DFT results

| Crystal | Symmetry | Case | Method | Remark | Result |
|---|---|---|---|---|---|
| hydroxylated monoclinic HfO2(-111) surface (2.3 terminal OH/nm², 2.3 bridging OH/nm²) | - | O atom (bonded to C, and to Hf of the surface) of intact adsorbed HCHO, coverage 0.76 per nm² | HSE06 ΔSCF on r2SCAN+rVV10 geometries | not checked against measurements; a bond of the surface opens | O 1s XPS chemical shift referenced to the O atom bonded to C in the free HCHO molecule -3.65 eV |
| SiHCl3(ads) → SiHCl2(ads) + Cl(ads) on Si-terminated C54-TiSi2(111), Cl-precovered at 10.3 nm⁻² | - | 1.36 nm² cell | harmonic transition-state theory on optB88-vdW//rev-vdW-DF2 | the same calculation in rev-vdW-DF2 missed its lab check on clean surfaces' barriers; the layer has a lower arrangement that the search missed; the surface itself rearranges; counts from the reactant's rearranged layer; the top may be too high, as its layer is in a higher form than the reactant's; may include a further rebuilding of the surface | log10 of the reactive sticking coefficient at 300 °C, neglecting site blocking by the layer -20.3 |
| low-cristobalite SiO2(101) with 4.9 single silanol groups per square nanometre | - | reaction O-AlMeCl* + O3 → O-AlCl(CH2-OOOH)* (oxidant's insertion; following O-H* + AlMe2Cl → O-AlMeCl* + CH4; the grafted Al is bonded to one O and one OH of the surface), 1.63 nm² cell | transition-state theory on rev-vdW-DF2//r2SCAN+rVV10 | not checked against measurements; one determinant describes ozone poorly; the saddle may be that of another motion | lg(k/s⁻¹), adsorbed state → TS, at 300 °C 6.1; lg(k/s⁻¹), adsorbed state → TS, at 400 °C 7.0 |
| elemental silicon | - | nearest-neighbor Ni_{i}–Ga_{Si} pair, net spin 1 μB at charge 0 and 0 μB at charge -1 | HISS + one-dimensional multiphonon theory with HSE06 coupling | other routes probably dominate; depends on where the coupling is taken; such values missed their lab check badly, and real capture can be far faster | σ_n(T = 300 K) for direct multiphonon capture of an electron at a defect of charge 0 2.4e-19 cm² |
| Ru | P63/mmc | Ti-N pair (Ti on Ru's site and interstitial N), 96-site supercell | r²SCAN | not checked against measurements | binding energy (most stable structure identified, positive for attraction and negative for repulsion) 0.937 eV |
| saddle point for O migration into the Ti(0001) surface | - | 1.9 O atoms/nm², between its most stable site on the surface and that up to 2.15 Å deep | rev-vdW-DF2 | magnetic, but relaxed without spin | maximal displacement magnitude among host atoms 0.53 Å; elastic strain energy stored in the host lattice 0.62 eV |
| cubic boron nitride | F-43m | point defect Ti_{i}, neutral | r²SCAN | - | Ti–N distance (4th to 6th nearest N atoms) 2.07 Å; Ti–N stretching force constant for the 4th to 6th nearest N atoms 12.0 eV/Å² |
| aluminum trifluoride | - | primary knock-on fluorine atom, α-AlF3 structure, bonded to 2 Al, 176-atom cell at 0 K, kicked along [0.7 0.3 -1 0.95], 28° from pointing at a bonded neighbour, on a line that passes 0.8 Å from the F atom 5.0 Å ahead, one trajectory after a recoil of 42.8 eV | PBEsol on r2SCAN geometries | not checked against measurements | stored energy E_stored of the displacement damage after structural relaxation 5.35 eV |
| a-In–Ga–Zn–O with cation ratio In:Ga:Zn = 10:1:1 | - | O atom (neighbours Zn at 2.12 Å (which has 4 O), In at 2.15 Å (5 O), In at 2.15 Å (6 O), In at 2.18 Å (5 O)), defect-free, quenched sample 7, 1 eV broadening, energy scale calibrated to ZnO's measured peak | r2SCAN with half a core hole | not checked against measurements; a learned potential made the glass | σ_peak (O K-edge absorption, 1st of 3 peaks) 1.15 Mb; absolute height of the 2nd of 3 peaks in the oxygen K-edge absorption spectrum 1.03 Mb; O K-edge absorption cross section at the 3rd of 3 peaks 0.50 Mb |
| reaction WCl* → W* + Cl* on Si-terminated tetragonal WSi2(112) precovered with 12.1 Si per nm² | - | 1.24 nm² cell | harmonic transition-state theory on r2SCAN+rVV10//rev-vdW-DF2 | the same calculation in rev-vdW-DF2 missed its lab check on clean surfaces' barriers; the surface itself rearranges; the layer rearranges into a higher form than its reference, and a lower one may exist | lg(k_rev/s⁻¹) at 300 °C, site-normalised, unit coverages 5.6 |
| reaction Ni(EtCp)2* → Ni(cyclo[C(CHCH3)CHCHCHCH])(EtCp)* + H* on Ni/Si-terminated NiSi(111) precovered with 2.6 H per nm² | - | 1.54 nm² cell | optB88-vdW//rev-vdW-DF2 | the same calculation in rev-vdW-DF2 missed its lab check on clean surfaces' barriers; any barrier to entering the layer is left out | E_TS relative to the gas-phase reactant -0.93 eV |
| bare anatase TiO2(101) | - | surface Ti atom (bonded to 5 O, and to S of the adsorbate; 0.8 Å below the adsorbate-free surface's top heavy atom) beside intact adsorbed thiophene, coverage 0.86 per nm² | HSE06 ΔSCF on r2SCAN+rVV10 geometries | its lab check passed, but had no case like this; its calibration, in a metal, may not carry over; less sure, as electrons probably drifted into a level that the hole pulls down; less sure for a transition metal in a compound | Ti 2p3/2 binding energy (referenced to the vacuum level of the adsorbate-free surface, calibrated to one measured line) 463.51 eV |
| surface reaction CH2CNCCH2_ads → CH2CNCCH_ads + H_ads on CoSi2(110), Co/Si termination | - | - | harmonic transition-state theory on RPBE//rev-vdW-DF2 | - | base-10 logarithm of the forward reaction rate constant in s⁻¹ at 200 °C 3.0; base-10 logarithm of the forward reaction rate constant in s⁻¹ at 300 °C 4.7; base-10 logarithm of the forward reaction rate constant in s⁻¹ at 400 °C 5.9; lg(k_rev/s⁻¹) at 300 °C, site-normalised, unit coverages 9.7 |
| uncoated rutile-phase GeO2(110) | - | ordered monolayer of the phosphonic acid C4H11O3P (R-PO(OH)2 → RPO3H* + H*, R = butyl, H* on a surface anion) | r2SCAN+rVV10 on rev-vdW-DF2 geometries | this kind of calculation missed its lab check; sensitive to the slab's thickness; at one density or more, not every molecule is bonded to the surface; at one density or more, protons moved, so the layer isn't quite the equation's product; at one density or more, a proton has passed between the heads, so the equation gives their average form | most favourable monolayer density in terms of energy per molecule (of 2.8, 3.74 and 4.2) 2.80 molecules/nm² |
| surface of amorphous InGaZnO4, initially bare, with 6.0 HCl per nm² added | - | recoil ejection of ZnCl from the surface, kick along the outward normal to the group ZnCl as a whole, which has 1 Zn-O and 2 Zn-Cl bonds to the surface and whose Zn lies 1.76 Å below the highest atom, 1.16 nm² cell at 0 K, one trajectory after a recoil of 4.814 eV | r2SCAN molecular dynamics | may be off, as the trajectory didn't conserve energy well; a learned potential made the glass | potential energy change at 17.8 fs 0.51 eV; potential energy change at 35.8 fs 1.08 eV; potential energy change at 55.3 fs 1.57 eV; potential energy change at 79.3 fs 2.01 eV; potential energy change at 106.3 fs 2.31 eV; potential energy change at 139.3 fs 2.42 eV |
| Ir(111)-(2×2) with 0.25 ML of O in fcc sites | - | C atom (in C2H6ClSi; bonded to 3 H and Si; one of 2 alike) of reacted SiMe2Cl2 (split into C2H6ClSi (on Ir and O) and Cl (on Ir)), coverage 0.98 per nm² | RPBE ΔSCF on r2SCAN+rVV10 geometries | not checked against measurements; other products may be lower | core-level C 1s binding-energy shift (relative to C bonded to 3 H and Si in gaseous SiMe2Cl2, after adding the adsorbate-free surface's work function) -1.28 eV |
| bilayer of a-HfO2 on top of a-SiO2 | - | O atom (bonded to 1 Si at 1.61 Å and 2 Hf at 2.16 to 2.22 Å; 3.9 Å from the defect's centre; 1.0 Å into the amorphous HfO2 from the interface) at an O vacancy with added H (charge -1; 1.5 Å into the amorphous HfO2 from the interface) in a stack | PBEsol ΔSCF on HSE06 geometries | atoms' shifts narrowly missed their lab check; one small model of the interface | ΔBE(O 1s) vs. the interior mean of defect-free amorphous HfO2 0.64 eV; initial-state (IS) core-level shift ΔE_IS of O 1s, with the mean binding energy inside the defect-free amorphous HfO2 taken as zero -0.01 eV; O 1s final-state shift, referenced to the mean peak position in the interior of the pristine amorphous HfO2 0.65 eV |
| the aqueous cleavage of the Si-O bond of Si(OSiH3)3-OH (a cluster model of SiO2) by water (helped by F⁻) | - | 3 further explicit waters, etchant at 1 mol/L, associative path | r2SCAN-D4/SMD//B3LYP-D4 | this method missed its lab check | G_rel of the product complex (25 °C, reference: infinitely separated reactants) 15.2 kJ mol⁻¹ |
| 4H-carborundum | - | nearest-neighbor F_{i}–Si_{C} pair, on the quasi-cubic site of C, net spin 1 μB at charge +2 and 0 μB at charge +1, in a metastable form at charge +2 | r²SCAN | one charge is never the lowest (negative U); one charge would lose its carrier to a band | mass-weighted displacement ΔQ between charge states +2 and +1 1.14 amu^½ Å; max. atomic displacement, +2/+1 0.15 Å |
| adsorbate-free β-Si3N4(10-10) | - | surface Si atom (bonded to 3 N, and to Cl of the adsorbate; 0.4 Å above the adsorbate-free surface's top heavy atom) beside reacted SiMe3Cl (split into C3H9Si (on N) and Cl (on Si)), coverage 0.76 per nm² | PBEsol ΔSCF on r2SCAN+rVV10 geometries | its lab check passed, but had no case like this; other products may be lower | Si 2p3/2 binding energy (referenced to the vacuum level of the adsorbate-free surface, calibrated to one measured line) 107.89 eV; ΔE_B(Si 2p3/2) relative to the substrate line 0.61 eV |
| Ruddlesden-Popper Sr5Ti4O13 with 1 Ca for Sr in 2 formula units | - | stress-free, space group P1, the ideal Ruddlesden-Popper cell's axes a ≤ b | PBEsol on r2SCAN+rVV10 geometries | not checked against measurements | average titanium Born charge along a 7.14 e; average Z*_bb(Ti) 7.11 e; average c-axis Born charge of titanium 6.40 e; average oxygen Born charge along a -3.15 e; average Z*_bb(O) -3.14 e; average c-axis Born charge of oxygen -2.99 e |
| hydroxylated (0001) surface of α-Al2O3, with 15.3 nm⁻² bridging OH | - | recoil ejection of Al from the surface, kick along the outward normal to the Al atom, which has 6 Al-O bonds to the surface and lies 1.76 Å below the highest atom, 1.37 nm² cell at 0 K, one trajectory after a recoil of 8.111 eV, the departing fragment being the kicked atoms with any ligands that hung on them, less any that have broken away | r2SCAN molecular dynamics | may be off, as the trajectory didn't conserve energy well | upward displacement of the departing fragment at t = 144.17 fs 3.52 Å; upward displacement of the departing fragment at t = 160.67 fs 4.02 Å; upward displacement of the departing fragment at t = 230.69 fs 4.52 Å; upward displacement of the departing fragment at t = 259.24 fs 5.01 Å |
| gallium(III) antimonide | - | point defect Cu_{i}, charge +1 | GGA-PBEsol | - | copper–gallium distance for the 3 closest gallium neighbors 2.58 Å; copper–antimony distance for the 3 closest antimony neighbors 2.64 Å |
| an O vacancy with added F near the interface of SiO2 on Si0.5Ge0.5(001) strained to Si | - | 0.3 Å into the Si0.5Ge0.5 from interface 1 | TASK | one site in one model; the same calculation in HSE06 missed its lab check | E_t − E_v (+1/-1), Si0.5Ge0.5 0.14 eV |
| hydroxyl-terminated hexagonal La2O3(0001) with a surface OH density of 10.0 nm⁻² | - | Al atom (in C4H10AlO; bonded to O and C, and to 2 O of the surface) of the adsorbed product of the step O-H* + AlMe2(OiPr) → O-AlMe(OiPr)* + CH4, coverage 0.83 per nm² | r2SCAN on r2SCAN+rVV10 geometries | one of several forms of this termination; the surface is metastable, as it has a lower form; the product may have lower forms | net Bader charge of the aluminum atom in the ground state 2.41 e |
| an O vacancy holding one H in amorphous In-Sn-Zn oxide (In:Sn:Zn = 1:1:1) | - | charge +1, with H bonded to Sn at 1.88 Å, Sn at 2.34 Å, In at 2.36 Å, and 2.60 Å from the nearest O | r²SCAN | a learned potential made the glass; this method's wavenumbers just missed their lab check | ω_max of H (harmonic) 1340 cm⁻¹; net Bader charge of H -0.49 e |
| Pd_3/ZnO(10-10) (wurtzite, bare surface) | - | lowest form found, unreacted with the surface | GGA-PBEsol | the same calculation in r2SCAN+rVV10 missed its lab check | cluster binding energy per atom vs. separated adatoms on the surface (positive = bound) 0.71 eV; adatom detachment energy (one atom, final state an isolated adatom) 1.49 eV; formation energy per metal atom (reference: bulk metal) 1.67 eV; energy released per atom on forming the adsorbed cluster from free gas-phase atoms (positive if exothermic) 2.77 eV |
| a free-standing (111) film of 6 cation layers cut from polar orthorhombic (Pca21) ZrO2 | - | polar axis c, with 1 × (OH⁻ added on the positive face and H⁺ added on the negative face) per 46 Å² cell | r2SCAN+rVV10 | not checked against measurements | avg. cation Bader charge, cation layer no. 1 from positive polar face 2.65 e; avg. cation Bader charge, cation layer no. 2 from positive polar face 2.68 e; avg. cation Bader charge, cation layer no. 3 from positive polar face 2.68 e; avg. cation Bader charge, cation layer no. 4 from positive polar face 2.68 e; avg. cation Bader charge, cation layer no. 5 from positive polar face 2.68 e; avg. cation Bader charge, cation layer no. 6 from positive polar face 2.65 e |
| rutile tin(IV) oxide | - | point defect Ni_{Sn}, in its lowest form at each charge | DD-r2SCAN | the spin is unsure; not checked against measurements | (-1/-2) level relative to the valence band maximum 2.55 eV; pressure coefficient of the (-1/-2) charge transition level with respect to the valence band edge 35 meV/GPa; pressure coefficient of the (-1/-2) transition level relative to the conduction band, as depth below the CBM 19 meV/GPa |
| amorphous In-Ga-Zn oxide (In:Ga:Zn = 1:3:2) | - | O atom (of a hydroxyl; neighbours Ga at 1.88 Å (which has 5 O), Zn at 1.96 Å (4 O); H at 1.002 Å; 1.0 Å from the defect) at interstitial H (charge +1; as a hydroxyl; nearest metals Zn at 2.3 Å, Ga at 2.3 Å, Zn at 2.8 Å, Ga at 2.9 Å and Ga at 3.0 Å) | LAK with a full core hole on r2SCAN geometries | such values missed their lab check; a learned potential made the glass; includes a lasting rearrangement of the glass | ΔE_onset (O K-edge XAS, relative to the same atom without the defect) 1.23 eV; ΔE_centroid (O K-edge XAS, relative to the same atom without the defect) 0.79 eV |
| zinc blende Si0.5Ge0.5 | - | point defect Y_{Si}, an ordered alloy, charge 0, spin 1/2, about Cs symmetry, nucleus: Si with 4 Ge at 2.39 to 2.40 Å, 5.5 Å from the atom with the most spin, mean of 3 alike | DD-PBE0 on HSE06 geometries | sensitive to the k-mesh; rough, as it's sensitive to the k-mesh; the isotropic part lacks core polarization | Fermi-contact hyperfine coupling a for silicon-29 -20.8 MHz; anisotropic part b of the silicon-29 hyperfine interaction (where A∥ = a + 2b) -3.32 MHz |
| Ta | Im-3m | randomly placed Sb atoms on Ta sites, 3.0 per 100 lattice sites | LDA on PBEsol geometries | - | density of states at the Fermi level 1.2 states/(eV atom) |